Computed values

Ru(0001)-p(2×2)-O (θ = 1/4, hcp sites), surface Ru atom (bonded to 9 Ru, and to F of the adsorbate; 1.2 Å below the adsorbate-free surface's top heavy atom; one of 2 alike) beside intact adsorbed WF6, coverage 0.99 × 10¹⁴ cm⁻² / r2SCAN ΔSCF on r2SCAN+rVV10 geometries (remark: its lab check passed, but had no case like this; partly dissociated, with a bond stretched by over 18%; a bond of the surface opens) / Ru 3d5/2 XPS peak position on a Fermi-referenced binding-energy scale calibrated with one measured line: 279.88 eV / Ru 3d5/2 core-level shift with respect to the substrate line: -0.12 eV / Ru 3d5/2 initial-state shift vs. the substrate line: -0.05 eV / ΔBE_final(Ru 3d5/2) vs. substrate peak: -0.07 eV